formula & space group & system & functional & remark & result \\
\hline
cubic Zn4Se3S & No. 215 & Al on the Zn site & r2SCAN with HSE06 band edges & - & E(+/0) - E_VBM 2.56 eV; E_CBM - E(+/0) 0.02 eV \\
orthorhombic antimony trioxide & No. 56 & Cl on the O site, 8e site (0.15, 0.06, 0.86) & HSE06 & further charges may be stable & E(+/−) - E_VBM 2.55 eV; E_CBM - E(+/−) 0.65 eV \\
Mg2HgZnS4 & I-42m & Zn on Mg's site & r2SCAN with HSE06 band edges & further charges may be stable & E(2+/0) - E_VBM 0.12 eV; E_CBM - E(2+/0) 2.67 eV \\
triclinic BaAg2SnSeS3 & No. 1 & interstitial H atom & r2SCAN+rVV10 with HSE06 band edges & - & E(+/−) - E_VBM 0.36 eV; E_CBM - E(+/−) 0.85 eV \\
bixbyite indium oxide & - & pair made of Hf on the In site and Mo on the In site & PBE0 & - & E(3+/2+) - E_VBM 2.35 eV \\
rhombohedral LaMg3Bi3 & No. 148 & vacant Mg site & r2SCAN+rVV10 with HSE06 band edges & - & E(0/−) - E_VBM 0.01 eV; E_CBM - E(0/−) 1.03 eV; E(−/2−) - E_VBM 0.05 eV; E_CBM - E(−/2−) 1.00 eV \\
wolframite-type ScTaO4 & P2/c & N on O's site, site 4g at 0.28 0.39 0.06 & r2SCAN with HSE06 band edges & - & E(0/−) - E_VBM 2.15 eV; E_CBM - E(0/−) 3.65 eV \\
orthorhombic SrCa2Te3 & No. 71 & interstitial Te & HSE06 & - & E(+/0) - E_VBM 0.03 eV; E_CBM - E(+/0) 2.30 eV \\
orthorhombic In2SnO5 & No. 63 & Sb on the Sn site & r2SCAN with HSE06 band edges & - & E(+/0) - E_VBM 2.89 eV; E_CBM - E(+/0) 0.03 eV \\
beta-silicon nitride & No. 176 & Pb on the Si site & r2SCAN with HSE06 band edges & - & E(0/2−) - E_VBM 3.15 eV; E_CBM - E(0/2−) 2.61 eV \\
orthorhombic BaSi6ON8 & No. 44 & vacant Si site, Wyckoff 4d, x = 0, y = 0.34, z = 0.46 & HSE06 & - & E(3−/4−) - E_VBM 2.51 eV; E_CBM - E(3−/4−) 3.11 eV \\
hexagonal CaCuSb & No. 194 & vanadium on the Cu site & r2SCAN with HSE06 band edges & - & E(0/−) - E_VBM 0.03 eV; E_CBM - E(0/−) 0.26 eV \\
chalcopyrite zinc silicon arsenide & - & P on the Si site & DD-RSH-CAM & - & E(+/0) - E_VBM 1.37 eV; E_CBM - E(+/0) 0.39 eV; E(0/−) - E_VBM 1.49 eV; E_CBM - E(0/−) 0.28 eV \\
orthorhombic La3GaO6 & No. 36 & Cl on the O site, site at 0 0.45 0.7, multiplicity 4, Wyckoff letter a & r2SCAN with HSE06 band edges & - & E(+/−) - E_VBM 4.13 eV; E_CBM - E(+/−) 1.35 eV \\
tetragonal perovskite strontium stannate & - & Sb on the Sn site & r2SCAN with HSE06 band edges & - & E(+/0) - E_VBM 3.46 eV; E_CBM - E(+/0) 0.01 eV \\
cubic InAl3As4 & No. 215 & vacant Al site & HSE06 & - & E(2−/3−) - E_VBM 1.30 eV; E_CBM - E(2−/3−) 0.88 eV \\